Compound, System, Method, Remark, Threshold recoil energy (at which the Al leaves as AlH4) [eV]
"initially bare Al(111), then modified (added H: 10.9 per nm²)", "recoil ejection of AlH from the surface, kick along the outward normal to the group AlH as a whole, which has 3 Al-Al and 3 Al-H bonds to the surface and whose Al lies 1.58 Å below the highest atom, 0.83 nm² cell at 0 K", r2SCAN molecular dynamics, this method missed its lab check on differences between elements' cohesive energies; the fragment may still share charge with the slab where its flight was stopped, 4.12